Computed values

PBE run on LiCd5Ag6Sn4 (space group Fmm2) finished: density of states within about 0.4 eV of the Fermi level = 0.343 states/eV per atom, energy of mixing from Li3Ag3Sn2 and Cd3Ag3Sn2 in the Pmm2 structure = -0.137 meV/atom
r2SCAN run on Li2Si (space group R-3m), In substituting for Si, 1 in 8 finished: density of states within about 0.4 eV of the Fermi level = 0.177 states/eV per atom
PBEsol+SOC run on orthorhombic elemental selenium (space group #55), I at a substitutional site (I_Se), with 12.5% iodine (remark: doubtful) finished: density of states within about 0.4 eV of the Fermi level = 0.381 states/eV per atom
r2SCAN run on monoclinic tantalum niobium nitride (TaNbN2) (space group #6) finished: density of states within about 0.4 eV of the Fermi level = 0.112 states/eV per atom
r2SCAN run on tetragonal ditantalum silicide (space group #140), neutral Ta vacancy defect (Vac_Ta), supercell size: 24 atoms finished: density of states within about 0.4 eV of the Fermi level = 0.528 states/eV per atom
r2SCAN run on Cu3SSe2 (space group Cmcm), P substituting for Se, 1 in 12 finished: density of states within about 0.4 eV of the Fermi level = 0.365 states/eV per atom
vdW-DF-C09 run on HfZrSe3Te (space group P3m1), neutral Se vacancy (site 3 of 3), 24-atom cell finished: density of states within about 0.4 eV of the Fermi level = 0.437 states/eV per atom
PBE run on PdRuSi (space group P-62m) finished: density of states within about 0.4 eV of the Fermi level = 0.787 states/eV per atom, spin polarisation near the Fermi level = -2.73 %, largest spin moment on one atom = 0.285 μB
PBE run on hexagonal LiYGa4 intermetallic (space group #187) finished: density of states within about 0.4 eV of the Fermi level = 0.135 states/eV per atom
r2SCAN run on BaMo6S8 (space group R-3), Bi substituting for Mo, 8.33% Bi finished: density of states within about 0.4 eV of the Fermi level = 0.314 states/eV per atom
r2SCAN run on Fe4Co (space group I4/m), neutral O interstitial, 25-atom cell finished: density of states within about 0.4 eV of the Fermi level = 0.438 states/eV per atom, spin polarisation near the Fermi level = -40.88 %, net spin moment of the cell = 63.28 μB, largest spin moment on one atom = 2.885 μB
PBE run on trigonal Au3CuSn4 intermetallic (space group #164), As replacing Sn (As_Sn) (next to 3 Au and 3 Cu), 1/16 substitution finished: density of states within about 0.4 eV of the Fermi level = 0.367 states/eV per atom
optB88-vdW run on rhombohedral C1 Cr1 Si1 V1 (space group #160) finished: density of states within about 0.4 eV of the Fermi level = 0.949 states/eV per atom, spin polarisation near the Fermi level = -4.97 %, largest spin moment on one atom = 1.091 μB
rev-vdW-DF2 run on rhombohedral Se1 Ta1 Te1 (space group #160), Bi replacing Se (Bi_Se), with 14.3% bismuth finished: density of states within about 0.4 eV of the Fermi level = 0.541 states/eV per atom
r2SCAN run on orthorhombic vanadium ruthenium cobalt germanide (V2RuCoGe2) (space group #31) finished: density of states within about 0.4 eV of the Fermi level = 0.874 states/eV per atom
r²SCAN+SOC run on B2 MgSc (space group Pm-3m), Li substituting for Mg, 1 in 16 finished: density of states within about 0.4 eV of the Fermi level = 1.030 states/eV per atom
PBE run on hexagonal strontium copper phosphide (SrCuP) (space group #194), neutral Cu self-interstitial (Cu_i), supercell size: 24 atoms finished: density of states within about 0.4 eV of the Fermi level = 0.228 states/eV per atom
GFN1-xTB (tight binding) run on trigonal C1 Si3 (space group #156), neutral Si vacancy defect (Vac_Si) (site 8 of 9), supercell size: 36 atoms finished: density of states within about 0.4 eV of the Fermi level = 0.153 states/eV per atom
LDA run on TaWSe4 (space group P-6m2), P substituting for Se (next to 3 Ta), 1 in 16 finished: density of states within about 0.4 eV of the Fermi level = 0.372 states/eV per atom
PBE run on orthorhombic CoPt2Cu intermetallic (space group #47), Pd replacing Pt (Pd_Pt), with 25% palladium finished: density of states within about 0.4 eV of the Fermi level = 0.976 states/eV per atom, spin polarisation near the Fermi level = -53.20 %, net spin moment of the cell = 5.23 μB, largest spin moment on one atom = 2.008 μB
PBE run on tetragonal Li1 P1 Si1 Zr1 (space group #129), Cd replacing Li (Cd_Li), 1/8 substitution finished: density of states within about 0.4 eV of the Fermi level = 0.223 states/eV per atom
PBEsol run on monoclinic Mn3Co2Ni7 intermetallic (space group #10) finished: density of states within about 0.4 eV of the Fermi level = 1.288 states/eV per atom, spin polarisation near the Fermi level = 20.97 %, largest spin moment on one atom = 2.728 μB
PBE run on tetragonal PdNi2 intermetallic (space group #139), Au replacing Ni (Au_Ni), 1/18 substitution finished: density of states within about 0.4 eV of the Fermi level = 1.478 states/eV per atom, spin polarisation near the Fermi level = -64.43 %, net spin moment of the cell = 14.34 μB, largest spin moment on one atom = 0.761 μB
PBEsol run on C49 hafnium digermanide finished: density of states within about 0.4 eV of the Fermi level = 0.288 states/eV per atom